DFT-r2SCAN predicts that the (112) surface of Pt5SnSi in P4/mmm (ending in 2 Pt over PtSnSi) has an outward relaxation of surface Pt atoms relative to the slab center of -0.13 angstrom.

DFT-r2SCAN predicts that the (100) surface of orthorhombic ThCr2B6 in Immm (ThCr2B6-terminated, with ThCr2B6 beneath) has an outward relaxation of surface Th atoms relative to the slab center of 0.18 angstrom and an outward relaxation of surface Cr atoms relative to the slab center of -0.17 angstrom.

r2SCAN+rVV10 predicts that the (010) surface of triclinic Ca(H2PO4)2·H2O in P-1 (H-terminated, with a half layer of O, H, O, H and O beneath) has an outward relaxation of surface H atoms relative to the slab center of -0.99 angstrom.

r2SCAN+rVV10 gives the (010) surface of monoclinic AgSn2Sb3 in Cc (AgSnSb2-terminated, with Sn2Sb2 beneath) an outward relaxation of surface Ag atoms relative to the slab center of -0.56 angstrom, an outward relaxation of surface Sn atoms relative to the slab center of -0.59 angstrom and an outward relaxation of surface Sb atoms relative to the slab center of 0.14 angstrom.

DFT-r2SCAN gives the (10-11) surface of hexagonal CeCu2Zn3 in P6/mmm (terminated by a half layer of Zn, with Cu beneath) an outward relaxation of surface Zn atoms relative to the slab center of -0.17 angstrom.

r2SCAN+rVV10 predicts that the (021) surface of monoclinic SrAl2SiS6 in C2/c (Al-terminated, with AlS4 beneath) has an outward relaxation of surface Al atoms relative to the slab center of -1.15 angstrom.

r2SCAN+U gives the (010) surface of triclinic FeB2O4 in P-1 (O-terminated, with B beneath) an outward relaxation of surface O atoms relative to the slab center of -0.02 angstrom.

DFT-r2SCAN gives the (110) surface of cubic Laves phase PuRh2 (terminated by a half layer of Rh, with PuRh, Rh, PuRh, Rh, PuRh, Rh and PuRh beneath) an outward relaxation of surface Rh atoms relative to the slab center of -0.35 angstrom.

DFT-r2SCAN gives the (101) surface of tetragonal La2IrO5 in I4/m (O-terminated, with O and La beneath) an outward relaxation of surface O atoms relative to the slab center of -0.12 angstrom.

DFT-r2SCAN predicts that the (20-1) surface of Pd3Te4 in C2/m (ending in Te over Pd) has an outward relaxation of surface Te atoms relative to the slab center of -0.05 angstrom.

DFT-r2SCAN gives the (102) surface of ZrCuSiAs-type LaMnAsO in P4/nmm (ending in MnO over As) an outward relaxation of surface O atoms relative to the slab center of -0.10 angstrom and an outward relaxation of surface Mn atoms relative to the slab center of -0.18 angstrom.

DFT-r2SCAN predicts that the (001) surface of orthorhombic Y2Co2Cu in Immm (Y-terminated, with Co2Cu beneath) has an outward relaxation of surface Y atoms relative to the slab center of -0.09 angstrom.